barium and tantalum co-doped o-Hf0.5Zr0.5O2 (Pbcn), dopant contents 3.12% Ba and 6.25% Ta of cation sites, no applied stress, one SQS realization with cell contents Zr15Hf14Ta2BaO64 by GGA-PBEsol (remark: not checked against measurements) => shortest edge of the pseudocubic cell 4.953 Å, middle edge of the pseudocubic cell 5.212 Å, longest edge of the pseudocubic cell 5.714 Å
gas-phase ligand exchange Ru(acac)2(CO)2 + BH3 → RuH(acac)(CO)2 + BH2OC(CH3)(CHC(CH3)(O)), acac: acetylacetonate by r2SCAN-D4//ωB97X-D3(BJ) (remark: not checked against measurements) => reaction enthalpy at 298 K -111.9 kJ/mol
Ti2AlC (P63/mmc), cleavage on the (11-20) plane, MAX-phase structure, cut between atomic planes 1.53 Å apart, with Ti, Al and C outermost on both sides by r2SCAN+rVV10 on r2SCAN geometries (remark: not checked against measurements; may depend on the slab's thickness; r2SCAN probably overstates the clean faces' magnetism) => relaxed work of separation (both faces together, in the 1×1 cell) 5.44 J/m²
gaseous Sb(NCO)3, name: tris(isocyanato)antimony by binary-encounter-Bethe (BEB) theory on Hartree-Fock orbitals with an ωB97M-V threshold (remark: not checked against measurements) => total electron-impact ionization cross section at 12 eV 0.142 Å², total electron-impact ionization cross section at 15 eV 1.09 Å², total electron-impact ionization cross section at 20 eV 3.40 Å², total electron-impact ionization cross section at 30 eV 8.17 Å², total electron-impact ionization cross section at 50 eV 12.8 Å², total electron-impact ionization cross section at 70 eV 14.4 Å²
oxygen interstitial in low-density a-InGaZnO4 with a density of 5.24 g cm⁻³, at a site where it rests at charge 0 as a peroxide ion, with O bonded to Ga at 1.93 Å, Zn at 2.25 Å, In at 2.48 Å, and O bonded to Zn at 2.11 Å, In at 2.15 Å, Zn at 2.38 Å by DD-PBE0 (remark: a learned potential made the glass; not checked against measurements, and a related check on crystals missed; a single hole may be bound too weakly; one site in one model; includes a lasting rearrangement of the glass; a lower form of another sort isn't counted) => effective correlation energy U -1.00 eV
Ge, Si_{Ge}-V_{Ge}, net magnetization 2 μB (q = -2), 1 μB (q = -3) by HISS (remark: the spin is unsure; the pair isn't bound at some charges; such values missed their lab check) => vertical emission energy if radiative (electron capture at charge -2) 0.15 eV, vertical photoionization energy (electron release from charge -3) 0.38 eV, vertical emission energy if radiative (hole capture at charge -3) 0.68 eV, vertical photoionization energy (hole release from charge -2) 0.92 eV
amorphous-phase GeSe2, one CH4 molecule, closest guest–host pair H···Se at 2.77 Å, in one cell's bottleneck centred 2.25 Å from the nearest atom of the glass without the guest by rev-vdW-DF2 on r2SCAN+rVV10 geometries (remark: not checked against measurements; a learned potential made the glass) => barrier to permeation (highest point of the easiest path through the glass, relative to the free gas) 0.60 eV, barrier to diffusion (highest point of the easiest path through the glass, relative to the lowest site) 0.89 eV
Ru-decorated Σ5(001) twist GB in fcc-Ir, occupying Ir lattice sites, 2.71 solutes per nm² by r2SCAN + Landauer transport (remark: this method missed its lab check on pure metals' clean boundaries; may not be converged) => specific resistance added to the clean boundary's 0.028 fΩ m², specific resistance 0.632 fΩ m², mean electron reflection probability 56.1 %, Landauer conductance per area 0.8887 ×10¹⁵ S/m²
ZnO, Al_{Zn}-Cu_{Zn}, charge 0, C1 symmetry, local vibrational mode: the 5th highest of 7, in a phonon gap by r²SCAN (remark: the structure may be metastable in r2SCAN) => share of the mode's kinetic energy (on an O 1.75 Å from the defect's Al) 0.25, share of the mode's kinetic energy (on the defect's Al) 0.15, share of the mode's kinetic energy (on an O 1.79 Å from the defect's Al) 0.13, share of the mode's kinetic energy (on an O 1.80 Å from the defect's Al, the higher in share of 2 such) 0.07, share of the mode's kinetic energy (on a nearby Zn) 0.06, share of the mode's kinetic energy (on an O 1.80 Å from the defect's Al, the lower in share of 2 such) 0.03
elementary step H2* → 2 H* on the Si-terminated (10-12) surface of TaSi2 bearing 11.8 preadsorbed Si per nm², in-plane cell area 1.53 nm² by optB88-vdW//rev-vdW-DF2 (remark: the same calculation in rev-vdW-DF2 missed its lab check on clean surfaces' barriers; the clean surface's value is doubtful; it binds differently on the clean surface) => energy of the transition state less that on the clean surface, both relative to the gas 0.05 eV
TaN (No. 189), Br bound to the N vacancy, bromine with 5 Ta and 6 N in its coordination shell by r²SCAN (remark: not checked against measurements; the small cell strains the interstitial, raising its energy) => binding energy of interstitial Br to the vacancy (positive if they attract, without zero-point energy) 3.59 eV, binding energy of interstitial Br to the vacancy (positive if they attract, with zero-point energy) 3.59 eV
α-cristobalite SiO2(101) surface with 4.9 single silanol groups per nm², Sr atom (bonded to 10 C, and to 2 O of the surface) of intact adsorbed Sr(C5Me5)2, adsorbate coverage of 0.61 per nm² by r2SCAN+rVV10 (remark: at best metastable, as a reacted form is lower) => shortest bond length Sr-C 2.82 Å, longest bond length Sr-C 3.07 Å, shortest bond length Sr-O (to the surface) 2.79 Å, longest bond length Sr-O (to the surface) 2.97 Å, height above the adsorbate-free surface's top heavy atom 1.9 Å
gas-phase dissociation GaCl2(hfac) → GaCl(hfac) + Cl, hfac: hexafluoroacetylacetonato by ωB97M-V//ωB97X-D3(BJ) (remark: not checked against measurements) => bond dissociation energy at 0 K 4.38 eV
Si2Cl6* → SiCl2SiCl3* + Cl*, Co/Si-terminated CoSi(100), 2.6 acac nm⁻² precoverage, 1.56 nm² cell, acac: acetylacetonate by rev-vdW-DF2 (remark: this method missed its lab check on clean surfaces' barriers; getting through the layer probably has a higher barrier) => activation barrier from the adsorbed reactant 0.81 eV, energy of the transition state relative to the gas-phase reactant 0.28 eV
polar Pca2₁ Hf0.5Zr0.5O2 with cation-site fractions of 3.12% Ba and 3.12% W, no applied stress, one SQS realization with cell contents Hf15Zr15BaWO64 by HSE (remark: not checked against measurements) => Hill bulk modulus 154 GPa, Hill shear modulus 95 GPa
H at an interstitial site near the interface between (001)-oriented bixbyite In2O3 and an amorphous Al2O3 overlayer, 2.6 Å into bixbyite In2O3 from interface 2, bonded to 1 O in charge state +1 and to 1 In in charge state -1 by TASK (remark: one site in one model; a metastable level in HSE06; the same calculation in HSE06 missed its lab check) => transition level above valence band of bixbyite In2O3 (0/-1) 1.63 eV
amorphous In-Ga oxide (In:Ga = 1:1), O atom (bonded to 2 In and 2 Ga; 2.86 Å from the defect) at an O vacancy (charge 0; the missing O was bonded to 3 In and 1 Ga; nearest metals In at 1.7 Å, In at 2.0 Å, In at 2.4 Å, Ga at 2.4 Å and Ga at 3.4 Å) by r²SCAN (remark: such values missed their lab check; a learned potential made the glass) => quadrupole coupling C_Q of ¹⁷O -2.12 MHz, field-gradient asymmetry η 0.86
gaseous BMe3(NMe3), name: trimethyl(trimethylamine)boron by binary-encounter-Bethe (BEB) theory on G0W0 levels//ωB97X-D3(BJ) (remark: not checked against measurements) => electron-impact ionization rate coefficient (Maxwellian electrons, kT = 2 eV) 5.1e-16 m³/s, electron-impact ionization rate coefficient (Maxwellian electrons, kT = 3 eV) 4.5e-15 m³/s, electron-impact ionization rate coefficient (Maxwellian electrons, kT = 5 eV) 3.1e-14 m³/s, electron-impact ionization rate coefficient (Maxwellian electrons, kT = 10 eV) 1.6e-13 m³/s
Cu (Fm-3m), cleavage through a sheet of Ir on Cu sites in the (100) plane, 3.92 Ir per nm² or 1 per 4 primitive cells of the plane, neutral cell, cut between atomic planes 1.79 Å apart by r2SCAN+rVV10 on r2SCAN geometries (remark: not checked against measurements) => change in the rigid work of separation per Ir atom (from the pure crystal's) 0.66 eV, peak traction (in rigid separation, estimated at r2SCAN's peak opening) 28.7 GPa, relative change in the peak traction (from the pure crystal's, estimated at r2SCAN's peak opening) 13.7 %
amorphous gallium zinc oxide with an atomic Ga:Zn ratio of 1:5, Zn atom (bonded to 4 O; 3.13 Å from the defect) at interstitial H (charge +1; as a hydroxyl; nearest metals Zn at 2.4 Å, Zn at 2.6 Å, Zn at 3.1 Å, Ga at 3.1 Å and Zn at 3.1 Å) by LAK on r2SCAN geometries (remark: such values missed their lab check; a learned potential made the glass) => quadrupole coupling C_Q of ⁶⁷Zn 23.4 MHz
monoclinic ZrO2, C_{O}-Y_{Zr}, charge +2, spin 1/2, on the O site with 3 Zr at a mean 2.09 Å, about C1 symmetry, nucleus: Zr with 7 O at 2.10 to 2.23 Å, 2.93 Å from the atom with the most spin by PBEsol on HSE06 geometries (remark: the isotropic part lacks core polarization) => axial ⁹¹Zr hyperfine coupling b (A∥ = a + 2b) -2.60 MHz
hydroxylated α-Al2O3(0001), with 5.1 terminal OH and 5.1 bridging OH per nm², reaction O-H* + ZrCl4 → O-ZrCl3* + HCl (first ligand exchange), 1.37 nm² cell by rev-vdW-DF2//r2SCAN+rVV10 (remark: not checked against measurements; includes a rearrangement of the surface; other bonds change too) => adsorption energy before reaction (negative if bound) -1.67 eV
B_1 on clean MgO(100) by r2SCAN+rVV10 => distance to the nearest O atom (at its lowest site) 1.37 Å, height above the clean surface's outermost atom (at its lowest site) 1.38 Å, Bader charge (at its lowest site) 0.11 e, magnitude of its Hirshfeld spin moment (at its lowest site) 0.48 μB
Ru2Al3 (No. 139), bismuth diffusing by the vacancy mechanism, Bi_Ru + V_Ru start, lowest-energy pair with Bi on the Al site, rich limits from the elemental phases or spontaneous vacancy formation, competing phases ignored by r²SCAN (remark: this method missed its lab check; an upper bound; diffusion in real samples may be far faster) => activation energy of diffusion with equilibrium vacancies (Ru-rich) 5.57 eV, activation energy of diffusion with equilibrium vacancies (Al-rich) 3.66 eV
surface-hydroxylated m-HfO2(-111) (2.3 OH_t and 2.3 OH_br per nm²), surface O atom (bonded to 3 Hf, and to V of the adsorbate; 1.3 Å below the adsorbate-free surface's top heavy atom) beside the adsorbed product of the step O-H* + VOCl3 → O-VOCl2* + HCl, adsorbate coverage of 0.76 per nm² by PBEsol ΔSCF on r2SCAN+rVV10 geometries (remark: its lab check passed, but had no case like this; the product may have lower forms) => core-level O 1s binding energy (from the vacuum level of the adsorbate-free surface, calibrated to one measured line) 535.49 eV, core-level O 1s binding-energy shift (relative to the substrate's own line) 0.14 eV
an O vacancy with added H near the interface of amorphous HfO2 on amorphous Al2O3, 5.0 Å into the amorphous Al2O3 from interface 1 by HSE (remark: one site in one model; the glass itself may hold the carrier; this method missed its lab check) => transition level above valence band of amorphous HfO2 (+1/-1) 4.63 eV
WC (P-6m2), B trapped at a vacancy of W, B next to 2 C, including the vacancy's formation, B taken from B2H6 with release of H2, removed W referred to the pure element by PBEsol on rescaled r2SCAN geometries (remark: not checked against measurements) => solution energy (without zero-point energy) 5.68 eV, solution energy (with zero-point energy from r2SCAN) 5.37 eV
GaP, Nb_{Ga} defect, most stable geometry for each charge state by r²SCAN (remark: the spin is unsure; not checked against measurements) => lowest principal value of the elastic dipole (positive if it expands the crystal) (charge -1, Fermi level at the valence band top) 2.5 eV, middle principal value of the elastic dipole (positive if it expands the crystal) (charge -1, Fermi level at the valence band top) 2.5 eV, highest principal value of the elastic dipole (positive if it expands the crystal) (charge -1, Fermi level at the valence band top) 5.2 eV
N2H4 on Mo(110) with 5.3 preadsorbed I atoms per nm², in-plane cell area 1.12 nm² by rev-vdW-DF2 => shortest bond from adsorbate N to surface Mo 2.27 Å, longest N-H bond length within the adsorbate 1.04 Å, N-N bond length within the adsorbate 1.47 Å
GaAs, N_{As}-H_{i}, charge 0, spin 1/2, about C3v symmetry, nucleus: As with 4 Ga at 2.45 Å, 6.08 Å from the atom with the most spin, mean of 3 alike by HSE => quadrupole coupling eQVzz/h of ⁷⁵As -3.84 MHz, field-gradient asymmetry η 0.55, net spin on the atom (in its Voronoi cell) 0.019 electrons, net s spin on the atom (in its PAW sphere) 0.003 electrons, net p spin on the atom (in its PAW sphere) 0.009 electrons
silicon adatom on ruthenium (10-10) by r2SCAN+rVV10 (remark: not checked against measurements; the slab's magnetism may be an artefact) => adsorption energy from the free atom (negative if bound) -6.451 eV
AlN, Y_{Al}-V_{N}, charge -2, spin 1/2, about Cs symmetry, nucleus: Al with 3 N at 1.93 to 1.98 Å, 2.8 Å from the atom with the most spin by r2SCAN on HSE06 geometries (remark: the isotropic part lacks core polarization) => isotropic ²⁷Al hyperfine coupling a -73.8 MHz, axial ²⁷Al hyperfine coupling b (A∥ = a + 2b) -4.61 MHz